Computed values

r²SCAN+rVV10 predicts that the reaction O-H* + Si(OMe)4 + NH3 → O-Si(OMe)3* + MeOH + NH3 (first ligand exchange) on (101)-oriented alpha-cristobalite SiO2 with a silanol number of 4.9 OH/nm2 (all single silanols) (1.63 nm² cell) has a change in outward dipole moment per cell from the pre-reaction to the post-reaction surface (any gaseous product removed) of 0.73 e Å.
LC-ωPBE-D3(BJ)/SMD//B3LYP-D4 predicts that Ta-O bond breaking by HF2⁻(aq) in Ta2O5 modeled as a TaO(OH)2-OTaO(OH)2 cluster (6 further explicit waters, etchant at 1 mol/L, a path on which the metal first binds the new group) (remark: this method missed its lab check; the change with temperature is unreliable; rough, as its top isn't a saddle; the metal has fewer neighbors than in many solids, so may react far more easily than its film; the metal may hold too few waters; ωB97M-V's barriers on metals are below measured ones; forms with a further bridge, which can be much lower, were left out) has a log10 of the reaction rate per bond in 1/s from the Eyring equation at 80 °C with 1 M etchant of 2.9.